{"compound": "reaction of H2SO4 with MoO2(OH)–OMoO2OH (model compound for MoO3) that cleaves the Mo–O linkage in aqueous solution", "system": "3 additional explicit water molecules, 1 M preassociated etchant, incoming ligand binds to the metal first", "method": "LC-ωPBE-D3(BJ)/SMD//B3LYP-D4", "remark": "this method missed its lab check; the change with temperature is unreliable; rough, as its top isn't a saddle; the metal has fewer neighbors than in many solids, so may react far more easily than its film; the metal may hold too few waters; ωB97M-V's barriers on metals are below measured ones; forms with a further bridge, which can be much lower, were left out", "log10 of the per-bond transition state theory rate in s⁻¹ at 80 °C with 1 M preformed etchant complex": 4.9, "log10 of the per-bond transition state theory rate in s⁻¹ at 160 °C with 1 M preformed etchant complex": 4.1}